crystal & symmetry & case & method & result \\
\hline
Hf2Ge0.25Ni0.75 & I4/mcm & random alloy & r2SCAN & ΔE_f -0.4 eV/atom \\
2H-tungsten telluride & - & tantalum incorporated on the tungsten sublattice, in the growth that favours it most & r2SCAN+rVV10 with HSE06 band edges & formation energy in the 0 charge state with the Fermi level at the valence band maximum 0.45 eV; formation energy in the -1 charge state with the Fermi level at the valence band maximum 0.53 eV \\